aqueous cleavage of the Ge-H bond of GeH(GeH3)2-H (a cluster model of germanium) by HO2⁻ (keeping its O-O bond), 3 further explicit waters, etchant at 1 mol/L, direct path with no adduct by ωB97M-V/C-PCM//B3LYP-D4 (remark: this method missed its lab check) → Gibbs free energy of association of the separated reactants into the reactant complex at 25 °C 27.6 kJ/mol, Gibbs free energy of activation for Ge–O bond formation, Ge–H bond cleavage and H transfer at 25 °C relative to the separated reactants 124.7 kJ/mol, free energy of the product complex with respect to the isolated reactants at 25 °C 27.9 kJ/mol
HF-facilitated water attack on cluster-modeled SiO₂ (Si(OH)F₂-OSiH₃) with Si-O bond rupture in an aqueous medium, 3 further explicit waters, etchant at 1 mol/L, associative path by DLPNO-CCSD(T)/CBS//B3LYP-D4 plus ωB97M-V/SMD solvation (remark: this method missed its lab check) → Gibbs free energy of association of the separated reactants into the reactant complex at 25 °C 24.0 kJ/mol, free energy of the Si–O bond-forming transition state TS1 relative to the isolated reactants at 25 °C 47.7 kJ/mol, ΔG(INT1, adduct) at 25 °C relative to separated reactants 35.9 kJ/mol, free energy at 25 °C of the second activated complex (3 hydrogen transfers) relative to the sum of the individual reactant free energies 65.1 kJ/mol, ΔG(IM2) relative to isolated reactants (adduct, T = 25 °C) 52.7 kJ/mol, G(TS3, H transfer) − G(isolated reactants) at 25 °C 63.5 kJ/mol
H₃PO₄-facilitated water attack on cluster-modeled SiCN (Si(NH₂)₃-N(CH₃)₂) with Si-N bond rupture in an aqueous medium, 3 further explicit waters, etchant at 1 mol/L, associative path by LC-ωPBE-D3(BJ)/SMD//B3LYP-D4 (remark: this method missed its lab check) → Gibbs free energy of association of the separated reactants into the reactant complex at 25 °C -46.4 kJ/mol, Gibbs energy of activation for TS1 measured from the separated reactants (Si-O formation and H transfer, 25 °C) -17.8 kJ/mol, ΔG(INT1, adduct) at 25 °C relative to separated reactants -100.5 kJ/mol, free energy at 25 °C of the second activated complex (2 hydrogen transfers) relative to the sum of the individual reactant free energies -74.5 kJ/mol, ΔG(IM2) relative to isolated reactants (adduct, T = 25 °C) -90.9 kJ/mol, ΔG‡ of TS3 for Si–O formation with H transfer at 25 °C, measured from the separated reactants -46.6 kJ/mol
rupture of the Si–N bond of SiF₃-N(SiH₃)₂ (a molecular model of silicon nitride) by the HF₂⁻ anion together with the NH₄⁺ cation in water, 3 further explicit waters, etchant at 1 mol/L, its parts already together, associative path by ωB97M-V/C-PCM//B3LYP-D4 (remark: this method missed its lab check) → Gibbs free energy of association of the separated reactants into the reactant complex at 25 °C 34.2 kJ/mol, ΔG(INT1, adduct) at 25 °C relative to separated reactants -15.5 kJ/mol, ΔG‡ of TS2 (Si–F bond making with H transfer, 25 °C) measured from the separated reactants 15.1 kJ/mol, ΔG(IM2) relative to isolated reactants (adduct, T = 25 °C) 9.6 kJ/mol, relative free energy of TS3 (2 H transfers, 25 °C, isolated reactants = 0) 12.6 kJ/mol, relative Gibbs energy of intermediate 3 (adduct, 25 °C, separated reactants = 0) -58.1 kJ/mol
aqueous cleavage of the Si-O bond of Si(CH=CH2)(OH)2-OSiH3 (a cluster model of a low-k film or a silane's monolayer) by HF2⁻, 3 further explicit waters, etchant at 1 mol/L, associative path by LC-ωPBE-D3(BJ)/SMD//B3LYP-D4 (remark: this method missed its lab check) → Gibbs free energy of association of the separated reactants into the reactant complex at 25 °C 15.5 kJ/mol, free energy of the Si–F bond-forming transition state TS1 relative to the isolated reactants at 25 °C 57.3 kJ/mol, ΔG(INT) vs. separated reactants (adduct, 25 °C) 44.4 kJ/mol, ΔG‡ of the second TS (Si–O scission with H transfer, 25 °C) measured from the separated reactants 52.6 kJ/mol, free energy of the product complex with respect to the isolated reactants at 25 °C 20.6 kJ/mol
Si–H bond cleavage in the silicon cluster model SiH(SiH₃)₂-H by OH⁻ in aqueous solution, 2 further explicit waters, etchant at 1 mol/L, associative path by ωB97M-V/C-PCM//B3LYP-D4 (remark: this method missed its lab check) → Gibbs free energy of association of the separated reactants into the reactant complex at 25 °C 37.1 kJ/mol, free energy of the Si–O bond-forming transition state TS1 relative to the isolated reactants at 25 °C 27.5 kJ/mol, ΔG(INT1, adduct) at 25 °C relative to separated reactants 10.4 kJ/mol, Gibbs free energy of the second intermediate (bond cleaved, new group on the central atom) relative to the separated reactants at 25 °C 41.1 kJ/mol, free energy of the product complex with respect to the isolated reactants at 25 °C -66.0 kJ/mol
the aqueous cleavage of the Ga-O bond of Ga(OH)2(H2O)-OZn(OH)(H2O)2 (a cluster model of an oxide of In, Ga, Zn or Sn, such as IGZO or ITO) by acid hydrolysis with H3O⁺, 3 further explicit waters, etchant at 1 mol/L, hydrolysis by ωB97M-V/C-PCM//B3LYP-D4 (remark: this method missed its lab check; includes the metal's uptake of water; the metal may hold too few waters; forms with a further bridge, which can be much lower, were left out) → Gibbs free energy of association of the separated reactants into the reactant complex at 25 °C -62.9 kJ/mol, ΔG‡ (Ga–O cleavage, 25 °C, vs. separated reactants) 13.2 kJ/mol, free energy of the product complex with respect to the isolated reactants at 25 °C -32.5 kJ/mol
the aqueous cleavage of the Ge-Te bond of GeH2(OH)-TeGeH3 (a cluster model of GeTe) by HCl, 3 further explicit waters, etchant at 1 mol/L, its parts already together, direct path with no adduct by r2SCAN-D4/SMD//B3LYP-D4 (remark: this method missed its lab check) → Gibbs free energy of association of the separated reactants into the reactant complex at 25 °C 13.8 kJ/mol, ΔG(separated reactants → TS, 25 °C) for concerted Ge–Cl formation and Ge–Te cleavage 56.8 kJ/mol, free energy of the product complex with respect to the isolated reactants at 25 °C 42.6 kJ/mol
aqueous F⁻ attack on cluster-modeled low-k organosilicate (Si(CH₃)₂(OH)-OH) with Si-O bond rupture, 3 further explicit waters, etchant at 1 mol/L, associative path by ωB97M-V/SMD//B3LYP-D4 (remark: this method missed its lab check) → Gibbs free energy of association of the separated reactants into the reactant complex at 25 °C 24.0 kJ/mol, free energy of the Si–F bond-forming transition state TS1 relative to the isolated reactants at 25 °C 77.0 kJ/mol, ΔG(INT) vs. separated reactants (adduct, 25 °C) 62.2 kJ/mol, G_rel(TS2) at 25 °C (Si–O bond rupture, isolated reactants = 0) 96.1 kJ/mol, free energy of the product complex with respect to the isolated reactants at 25 °C 33.6 kJ/mol
Si–N bond cleavage in Si(CH₃)₃-NHSiH₃ (a cluster model of SiCN) by H₃PO₄ in aqueous solution, 3 further explicit waters, etchant at 1 mol/L, direct path with no adduct by ωB97M-V/C-PCM//B3LYP-D4 (remark: this method missed its lab check) → Gibbs free energy of association of the separated reactants into the reactant complex at 25 °C 18.0 kJ/mol, ΔG(separated reactants → TS, 25 °C) for concerted Si–O formation and Si–N cleavage 60.9 kJ/mol, free energy of the product complex with respect to the isolated reactants at 25 °C -34.9 kJ/mol
aqueous cleavage of the Si-O bond of SiF3-OSO2OH (a cluster model of SiO2 in sulfuric acid) by F⁻, 3 further explicit waters, etchant at 1 mol/L, associative path by r2SCAN-D4/SMD//B3LYP-D4 (remark: this method missed its lab check) → Gibbs free energy of association of the separated reactants into the reactant complex at 25 °C -82.4 kJ/mol, Gibbs energy of activation for TS1 measured from the separated reactants (Si-F formation and H transfer, 25 °C) -78.5 kJ/mol, ΔG(INT1, adduct) at 25 °C relative to separated reactants -126.8 kJ/mol, ΔG‡ of TS2 (Si–O bond making with H transfer, 25 °C) measured from the separated reactants -107.8 kJ/mol, ΔG(IM2) relative to isolated reactants (adduct, T = 25 °C) -133.6 kJ/mol, relative Gibbs energy of intermediate 3 (adduct, 25 °C, separated reactants = 0) -116.0 kJ/mol
aqueous cleavage of the Si-H bond of Si(SiH3)3-H (a cluster model of silicon) by HF2⁻ with NH4⁺, 3 further explicit waters, etchant at 1 mol/L, its parts already together, associative path by ωB97M-V/SMD//B3LYP-D4 (remark: this method missed its lab check) → Gibbs free energy of association of the separated reactants into the reactant complex at 25 °C 27.0 kJ/mol, free energy of the Si–F bond-forming transition state TS1 relative to the isolated reactants at 25 °C 82.4 kJ/mol, ΔG(INT) vs. separated reactants (adduct, 25 °C) 72.1 kJ/mol, Gibbs energy change from the separated reactants to transition state 2 (Si–H bond scission accompanied by hydrogen transfer) at 25 °C 88.8 kJ/mol, free energy of the product complex with respect to the isolated reactants at 25 °C -32.9 kJ/mol
aqueous-phase scission of the Si-C linkage by HF in the Si(CH₃)₂(OH)-CH₃ cluster representing a low-κ SiCOH dielectric, 3 further explicit waters, etchant at 1 mol/L, dissociative path by LC-ωPBE-D3(BJ)/SMD//B3LYP-D4 (remark: this method missed its lab check) → Gibbs free energy of association of the separated reactants into the reactant complex at 25 °C 21.0 kJ/mol, Gibbs energy of the first transition state relative to the separated reactants (Si-C breaks and H transfer, 25 °C) 157.1 kJ/mol, ΔG of INT relative to isolated reactants at 25 °C (bond broken, vacated site empty) 122.0 kJ/mol, Gibbs energy of the Si–F bond-forming transition state (TS2) at 25 °C measured from the reactants at infinite separation 147.5 kJ/mol, free energy of the product complex with respect to the isolated reactants at 25 °C -94.1 kJ/mol
the aqueous cleavage of the Ga-N bond of Ga(OH)2(H2O)-NHGa(OH)2(H2O) (a cluster model of GaN) by Cl⁻, 3 further explicit waters, etchant at 1 mol/L, a path on which the metal first binds the new group by LC-ωPBE-D3(BJ)/SMD//B3LYP-D4 (remark: this method missed its lab check; includes the metal's uptake of water; the metal may hold too few waters; forms with a further bridge, which can be much lower, were left out) → Gibbs free energy of association of the separated reactants into the reactant complex at 25 °C 0.4 kJ/mol, Gibbs free energy change from the separated reactants to the bond-intact intermediate bearing a new non-water ligand on the metal center at 25 °C -9.9 kJ/mol, G_rel(TS2) at 25 °C (Ga–N bond rupture, isolated reactants = 0) 47.7 kJ/mol, free energy of the product complex with respect to the isolated reactants at 25 °C -25.5 kJ/mol
Si–C bond cleavage in Si(OH)₃-CH₂SiH₃ (SiC or SiCO cluster model) via acid hydrolysis with H₃O⁺ in water, no further explicit waters, etchant at 1 mol/L, direct path with no adduct by r2SCAN-D4/SMD//B3LYP-D4 (remark: this method missed its lab check; with so few waters the separated reactants lie too high, so the etchant seems too reactive) → Gibbs free energy of association of the separated reactants into the reactant complex at 25 °C -10.2 kJ/mol, ΔG‡ of the first step (H transfer) measured from the separated reactants at 25 °C 103.4 kJ/mol, Gibbs energy of the uncleaved intermediate referenced to infinitely separated reactants at 25 °C 71.6 kJ/mol, Gibbs energy of the second transition state relative to the separated reactants (Si-O forms and Si-C breaks, 25 °C) 84.4 kJ/mol, free energy of the product complex with respect to the isolated reactants at 25 °C -33.7 kJ/mol
the aqueous cleavage of the Si-Si bond of SiH-Si at a corner of a ten-atom cage cut from silicon and capped with H, as on a (111) face (a cluster model of silicon) by HF, 3 further explicit waters, etchant at 1 mol/L, associative path by LC-ωPBE-D3(BJ)/SMD//B3LYP-D4 (remark: this method missed its lab check) → Gibbs free energy of association of the separated reactants into the reactant complex at 25 °C 25.8 kJ/mol, free energy of TS1 with respect to the isolated reactants at 25 °C (Si–F formation with 2 H transfers) 91.1 kJ/mol, free energy of the second transition state (Si–Si bond breaking with hydrogen transfer) with respect to the isolated reactants at 25 °C 144.5 kJ/mol, free energy of the product complex with respect to the isolated reactants at 25 °C -1.2 kJ/mol